Simulation summary

r2SCAN+rVV10//rev-vdW-DF2 run on scission of surface-bound CH3C(C)CHC(CH3)CO into surface-bound CH3C(C)CHCCH3 and CO on Ru(0001) (remark: not checked against measurements) finished: ΔE_rxn (species adsorbed separately) = -0.23 eV
r2SCAN+rVV10 run on clean Mo(110) surface, reaction MoCl5 → MoCl5* (between the inhibitors) at a full inhibitor layer of butylamine (bound by BuNH2 → C4H10N* + ½ H2; 5.9 per nm²), supercell area of 1.54 nm² (remark: not checked against measurements; the inhibitors move aside, over an unknown barrier) finished: E(adsorbed products) − E(separated reactants) = -3.71 eV
r2SCAN+rVV10//rev-vdW-DF2 run on the reaction SiH* → H* + Si* on Ir(211) (remark: not checked against measurements) finished: ΔE_rxn (species adsorbed separately) = -0.36 eV
r2SCAN+rVV10 run on a-SiO2 with an OH site density of 4.1 sites/nm², reaction C3H9OSi* + H* → C3H10OSi at a full inhibitor layer of hexamethyldisilazane (bound by SiMe3(NHSiMe3) + H* → SiC3H9* + SiC3H11N; 2.8 per nm²), supercell area of 1.45 nm² (remark: this method missed its lab check on layers' densities and losses; one patch of a glass that a learned potential made; the slab has a lower form) finished: ΔE_rxn (adsorbed products) = 1.48 eV, energy of reaction to the separated products = 2.16 eV, product desorption energy = 0.68 eV
rev-vdW-DF2//r2SCAN+rVV10 run on Si(100)(2×1) with two H atoms per dimer (one on each Si), etch step (*Si)SiH3 → *SiH + SiH2(g) (SiH2 leaving; once the site has reacted with 2 H2), in-plane cell area of 1.18 nm² (remark: r2SCAN+rVV10 missed its lab check on desorption; may include the relief of strain in an etched pit) finished: energy of reaction to form the isolated products = 2.60 eV
rev-vdW-DF2 run on cyclo[CH2CHCHCHCHCH]* decomposition to C6H6* and adsorbed atomic hydrogen on the (111) surface of rhodium (remark: not checked against measurements) finished: ΔE_rxn (species adsorbed separately) = -0.60 eV
rev-vdW-DF2 run on decomposition of surface-bound CCCH2CH(O)O to surface-bound CCCHCH(O)O and hydrogen adatom on W(110) (remark: not checked against measurements) finished: ΔE_rxn (species adsorbed separately) = 0.14 eV